At the r2SCAN+SOC level, BaAu (Pnma, No. 62) shows a mean density of states in a window of roughly ±0.4 eV centred on E$_F$ of 0.638 states/eV per atom. According to HSE06+D3(BJ), In replacing S ($\mathrm{In_{S}}$) in beta-GaS (P6$_3$/mmc, No. 194) (1 out of 16) has a theoretical widest band gap in the vicinity of the Fermi level of 0.441 eV and a theoretical highest occupied to lowest unoccupied eigenvalue gap of 0.000 eV. Experimentally, undoped GaS (P63/mmc) has a band gap of 2.4 eV (approximate).